crystal	case	theory	remark	charge state stable throughout the band gap of Si0.75Ge0.25 [e]
SiO2 layer on Si0.75Ge0.25(110) strained to match silicon in-plane	Si dangling bond (backed by three Si, a centre of the Pb family) with added F near the interface, 0.8 angstroms inside the Si0.75Ge0.25 from interface 2	HSE06	one site in one model; shallow levels aren't counted; a lower structure may be missing	0.00
Si dangling bond (backed by two Ge and one O) with added OH near the interface of HfO2/SiO2 on Si0.75Ge0.25(001) strained to Si	interface 4: lower (001) face of Si0.75Ge0.25 abutting SiO2, 0.4 Å into Si0.75Ge0.25	HISS	one site in one model; shallow levels aren't counted; a lower structure may be missing	0.00